First-principles data

| Formula | Space group | System | Theory | Remark | CBM depth below vacuum [eV] | observed |
|---|---|---|---|---|---|---|
| (11-1) monoclinic Ag2Ga2Te3Se surface | C2, monoclinic | top layer GaTe, then AgTe, from the bulk band edges | HSE06 hybrid DFT | - | 4.3 | - |
| (100) InRhO3 perovskite surface | - | top layer 2 O, then InO, from the bulk band edges | HSE06 hybrid DFT | - | 3.6 | - |
| (100) monoclinic SnS2O6F2 surface | P21/c, monoclinic | top layer O (out of SnO), then Sn (out of SnO) and O, from the bulk band edges | HSE06 hybrid DFT | - | 1.8 | - |
| LaSc3(BO3)4 | C2/c | (001) surface, ending in O over O and B, from the bulk band edges | HSE06 hybrid DFT | - | 1.5 | - |
| (100) orthorhombic Pb3ZrTi2O9 surface | Pmm2, orthorhombic | top layer ZrTi2O6, then Pb3O3, from the bulk band edges | r2SCAN meta-GGA | - | 2.9 | - |
| (001) monoclinic SbAs3Se6 surface | P21/m, monoclinic | top layer Se, then AsSe, from the bulk band edges | r²SCAN+rVV10 | - | 4.4 | - |
| (001) orthorhombic SnS surface | Cmcm, orthorhombic | top layer a half-occupied layer of SnS, then SnS, from the bulk band edges | r²SCAN+rVV10 | - | 4.4 | SnS (Pnma): electron affinity 3.65 eV (single crystal, 300 K, XPS and IPES) |
| (11-2) monoclinic KOH surface | P21/c, monoclinic | top layer H, then O, from the bulk band edges | r2SCAN meta-GGA | - | -0.1 | - |
| PrSiP3 | Pna21 | (110) surface, ending in Pr over P, Pr, SiP, SiP2, P, Si, 4 P, P and PrP2, from the bulk band edges | r2SCAN meta-GGA | 4f levels left out | 3.9 | - |
| MgZnZrO4 | Imma | (001) surface, ending in Zn over 2 O, from the bulk band edges | r2SCAN meta-GGA | - | 2.5 | - |
| (010) orthorhombic BaCaSn2O6 surface | Pmn21, orthorhombic | top layer 2 O, then BaSn2O, from the bulk band edges | r2SCAN meta-GGA | - | 3.7 | - |
| (001) orthorhombic Mn(OH)Cl surface | Pnma, orthorhombic | top layer H, then Cl, from the bulk band edges | HSE06 hybrid DFT | - | 1.5 | - |
| (010) monoclinic Ni3Se4O10Cl2 surface | C2/m, monoclinic | top layer 3 O, then Ni, from the bulk band edges | r²SCAN+U | - | 3.3 | - |
| K2BeF4 | Pnma | (010) surface, ending in F over K2BeF2, from the bulk band edges | HSE06 hybrid DFT | - | 0.0 | - |
| urusovite CuAlO(AsO4) | - | (10-2) surface, top layer O, then O, from the bulk band edges | HSE06 hybrid DFT | - | 4.2 | - |
| (11-2) alpha-CaAlF5 surface | C2/c, monoclinic | top layer F, then F and F, from the bulk band edges | HSE06 hybrid DFT | - | 0.9 | - |